Computed values

Q: What does AM05 give for zinc-blende GaAs in F-43m (+4.5% shear strain between [001] and [110])?
A: The lowest Γ-point phonon frequency excluding acoustic modes (imaginary reported as negative) is 259.8 cm⁻¹.

Q: What does MACE-MPA-0 (machine-learned potential) give for Zn2ScAl3O8 in R-3m, No. 166 (cell parameters taken from Zn2ScGa3O8)?
A: The lowest Γ-point phonon frequency excluding acoustic modes (imaginary reported as negative) is 141.3 cm⁻¹.

Task: estimate the r2SCAN result for Ca3SbBrCl2 in P4/mmm, No. 123.
Answer: lowest Γ-point phonon frequency excluding acoustic modes (imaginary reported as negative) 38.64 cm⁻¹, mean clamped-ion dielectric constant 4.267 and long-wavelength index of refraction (isotropic average) 2.066

Task: estimate the r2SCAN result for MgTiIrGa in F-43m.
Answer: lowest Γ-point phonon frequency excluding acoustic modes (imaginary reported as negative) 154.3 cm⁻¹

Task: estimate the r2SCAN result for Ba3SrNb2O9 in P-3m1, No. 164.
Answer: lowest Γ-point phonon frequency excluding acoustic modes (imaginary reported as negative) -88.70 cm⁻¹, mean clamped-ion dielectric constant 4.226, long-wavelength index of refraction (isotropic average) 2.056 and Δn (ne − no) -0.082

Q: What does rVV10 give for NaAlP2Se3S3 in P1, No. 1?
A: The lowest Γ-point phonon frequency excluding acoustic modes (imaginary reported as negative) is 64.59 cm⁻¹.

Q: What does PET-OMat-S (machine-learned potential) give for SiGe4C in P3m1, No. 156 (at p = 1.5 GPa)?
A: The lowest Γ-point phonon frequency excluding acoustic modes (imaginary reported as negative) is 61.42 cm⁻¹.

Q: What does CHGNet 0.3.0 (machine-learned potential) give for Pd2Cl5F3 in Cm, No. 8 (-3.6% biaxial strain in (001), no Poisson relaxation)?
A: The lowest Γ-point phonon frequency excluding acoustic modes (imaginary reported as negative) is -40.20 cm⁻¹.

Q: What does r2SCAN give for Ag2GaBSSe3 in P1 (+2% biaxial strain in the (001) plane, other dimensions held)?
A: The lowest Γ-point phonon frequency excluding acoustic modes (imaginary reported as negative) is 26.15 cm⁻¹, the mean clamped-ion dielectric constant is 7.626 and the long-wavelength index of refraction (isotropic average) is 2.761.

Task: estimate the PBEsol result for ZnCrF6 in R-3, No. 148 (+1.2% uniaxial strain parallel to [0001]).
Answer: lowest Γ-point phonon frequency excluding acoustic modes (imaginary reported as negative) 111.3 cm⁻¹

Q: What does r2SCAN+D3(BJ)-ATM give for SrNbNO2 in P4mm, No. 99?
A: The lowest Γ-point phonon frequency excluding acoustic modes (imaginary reported as negative) is 140.1 cm⁻¹, the mean clamped-ion dielectric constant is 5.068, the long-wavelength index of refraction (isotropic average) is 2.251 and the Δn (ne − no) is 0.085.

Q: What does LDA give for InSbSSe2 in P3m1, No. 156?
A: The lowest Γ-point phonon frequency excluding acoustic modes (imaginary reported as negative) is 43.91 cm⁻¹.